First-principles data

GeSi2O6 (C2/c) by r²SCAN → calculated band gap 5.6 eV
GdHf6TaO16 (P1) by HSEsol → calculated band gap 5.2 eV
Li2PbO3 (C2/c) by G0W0 with spin-orbit coupling → calculated band gap 2.6 eV
NaLiSiB3 (R-3m) by HSE → calculated band gap 2.0 eV
Hg2ZnBeS4 (I-4) by DD-r²SCANH with spin-orbit coupling → calculated band gap 2.3 eV
LiCuF6 (R-3) by HSE → calculated band gap 2.6 eV
Cs3TlPb4O6 (P2_1/m) by HSE → calculated band gap 3.2 eV
Pb2Lu5Ta17O54 (P1) by r²SCANh → calculated band gap 2.3 eV